{"formula": "Ge3Bi3Sb2AsSe12", "case": "two-dimensional structure", "xc": "r2SCAN+rVV10", "remark": "doubtful: it includes the strain energy of another functional's geometry", "E_mix (reference: GeBiSbSe4 and GeBiAsSe4 sheets of the same type) [meV per atom]": -4.032}